DFT results

Q: What does PBEsol+DMFT at 600 K with a fixed double counting, paramagnetic give for Ni2VSe4 (space group Cm) (double counting: fixed, kelvin: 600)?
A: The DMFT gap in the paramagnetic phase is 0.0 eV, the DMFT mass enhancement is 1.9, the DMFT Sommerfeld coefficient Cel/T per formula unit is 30.5 mJ/(mol K²), the largest long-time local moment (z component, paramagnetic DMFT) is 1.1 Bohr magnetons and the maximum DMFT instantaneous local moment √⟨m_z²⟩ is 2.11 Bohr magnetons.

Task: estimate the PBEsol+DMFT at 600 K with a fixed double counting, paramagnetic result for Ni1 S8 Zr4 (space group No. 156) (double counting: fixed, kelvin: 600).
Answer: DMFT gap in the paramagnetic phase 0.0 eV, DMFT mass enhancement 2.7, DMFT Sommerfeld coefficient Cel/T per formula unit 7.4 mJ/(mol K²), largest long-time local moment (z component, paramagnetic DMFT) 0.6 Bohr magnetons and maximum DMFT instantaneous local moment √⟨m_z²⟩ 1.05 Bohr magnetons

Task: estimate the PBEsol+DMFT at 600 K with a fixed double counting, paramagnetic result for Ga1 Ge5 Mn6 Y1 (space group No. 187) (double counting: fixed, kelvin: 600).
Answer: DMFT gap in the paramagnetic phase 0.0 eV, largest long-time local moment (z component, paramagnetic DMFT) 2.3 Bohr magnetons and maximum DMFT instantaneous local moment √⟨m_z²⟩ 2.88 Bohr magnetons

Q: What does PBEsol+DMFT at 600 K, paramagnetic give for F8 Mn1 Sb1 (space group No. 5) (double counting: following, kelvin: 600)?
A: The DMFT gap in the paramagnetic phase is 3.7 eV, the largest long-time local moment (z component, paramagnetic DMFT) is 3.9 Bohr magnetons and the maximum DMFT instantaneous local moment √⟨m_z²⟩ is 3.98 Bohr magnetons.